Calculated properties

PbSnSSe (#166); HISS (remark: doubtful); reciprocal of the direction-averaged inverse hole effective mass 0.087 m_0
Pb<sub>6</sub>S<sub>2</sub>Te<sub>3</sub>Se (#8); vdW-DF-cx (remark: doubtful); reciprocal of the direction-averaged inverse hole effective mass 0.111 m_0
NaBH<sub>3</sub> (#2); DFT (LDA) (remark: doubtful); reciprocal of the direction-averaged inverse hole effective mass 1.415 m_0
BiSbSeTe2 (R3m), sheet, 1 layer; rSCAN; reciprocal of the direction-averaged inverse hole effective mass 0.437 m_0
Mg<sub>2</sub>Cd<sub>2</sub>Zn<sub>4</sub>Te<sub>5</sub>Se<sub>3</sub> (#6); DFT (PBEsol); reciprocal of the direction-averaged inverse hole effective mass 0.249 m_0; mixing energy relative to MgCdZn<sub>2</sub>Te<sub>4</sub> and MgCdZn<sub>2</sub>Se<sub>4</sub> in the R3m structure 9.897 meV atom⁻¹
FeSeS (P213); r2SCAN+rVV10; reciprocal of the direction-averaged inverse hole effective mass 3.334 m_0
Ba<sub>2</sub>MgB<sub>2</sub>S<sub>6</sub> (#12); DFT (PBEsol) (remark: doubtful); reciprocal of the direction-averaged inverse hole effective mass 0.680 m_0
Li<sub>4</sub>CuNCl<sub>2</sub> (#71); DFT (r2SCAN); reciprocal of the direction-averaged inverse hole effective mass 1.068 m_0